DFT results

1. Sc$_{3}$RhAg$_{2}$ (No. 65): DFT-r2SCAN cell volume per atom 18.8 Å³/atom
2. Ba$_{2}$Sr$_{2}$Zn$_{3}$Si$_{5}$ (No. 187): DFT-r2SCAN cell volume per atom 25.0 Å³/atom
3. CdCoF$_{6}$ (No. 148): r2SCAN+U cell volume per atom 12.5 Å³/atom
4. Ba6AsS2I3 (C2/m): r2SCAN+rVV10 cell volume per atom 37.9 Å³/atom
5. Ra2InZrO6 (Fm-3m, cubic): DFT-r2SCAN cell volume per atom 15.6 Å³/atom
6. BaPtP$_{2}$ (No. 10): DFT-r2SCAN cell volume per atom 23.4 Å³/atom
7. Ni$_{4}$Ir (No. 87): DFT-r2SCAN cell volume per atom 11.4 Å³/atom
8. Na$_{3}$Ce$_{2}$ZrSe$_{6}$ (No. 12): r2SCAN+rVV10 cell volume per atom 25.8 Å³/atom